{"formula": "Sr-Mg-In-Ga compound SrMg₆InGa", "sg": "P4mm", "xc": "PBEsol+D3(BJ)", "formation energy [eV per atom]": -0.2}
{"formula": "anti-ReO3 copper(I) nitride", "case": "under biaxial strain of +2.25% in the (001) plane", "xc": "PBEsol+U", "theoretical smallest direct gap [eV]": 1.097, "lab value": "Cu3N (Pm-3m): smallest direct gap = 1.77 eV (direct Tauc gap, N-rich film sputtered in N2+Ar at 3.5 Pa, surface oxidised, transmission)"}
{"formula": "L12 MnNi₃", "case": "-1% strain applied along the [001] axis", "xc": "HSE06", "net magnetic moment [μB per atom]": 1.5, "lab value": "unstrained MnNi3 (Cu3Au(L1_2) type, ordered, Pm-3m): saturation moment per atom = 1.1 μB (extrapolated to 0 K, highest reported value)"}
{"formula": "Mg-Rh-In compound Mg₂RhIn₃", "sg": "R-3m", "xc": "HSE06", "formation energy [eV per atom]": -0.2}